DFT results

the reaction HCOOH* → CHOH* + O* on Rh(211) precovered with 9.4 CO per nm², 1.07 nm² cell | optB88-vdW//rev-vdW-DF2 (remark: the same calculation in rev-vdW-DF2 missed its lab check on clean surfaces' barriers; the barrier may be too high, as the path starts above the reactants' lowest state) | intrinsic activation energy of the surface step, from the adsorbed reactant: 2.16 eV | E_a of the reverse step, with the products adsorbed apart as the reference: 1.01 eV | E_TS relative to the gas-phase reactant: 1.37 eV | ΔE_TS relative to the clean surface (gas-phase reference for both): 1.50 eV
the reaction HCOOH* → COOH* + H* on Mo(321) precovered with 1.8 acac per nm², 1.67 nm² cell, acac: acetylacetonate | r2SCAN+rVV10//rev-vdW-DF2 (remark: the same calculation in rev-vdW-DF2 missed its lab check on clean surfaces' barriers; the layer has a lower arrangement that the search missed) | intrinsic activation energy of the surface step, from the adsorbed reactant: 0.23 eV | E_a of the reverse step, with the products adsorbed apart as the reference: 1.18 eV
reaction Ir(C2H4)(Cp)* → Ir(Cp)* + C2H4* on Ir(100) | rev-vdW-DF2 (remark: this method missed its lab check; an adsorbate's ring lies on the surface, and has nearly left its metal; close to its periodic image, so may depend on the cell's size) | intrinsic activation energy of the surface step, from the adsorbed reactant: 1.00 eV
reaction Ru(C2H5)Cp(CO)2* → Ru(C2H5)(CO)2* + (Cp)* on Ru(10-15) precovered with 8.9 NH per nm², supercell area of 1.69 nm² | rev-vdW-DF2 (remark: this method missed its lab check on clean surfaces' barriers; the barrier may be too high, as the path starts above the reactants' lowest state; only an estimate, as no saddle converged) | intrinsic activation energy of the surface step, from the adsorbed reactant: 2.65 eV | E_TS relative to the gas-phase reactant: 1.02 eV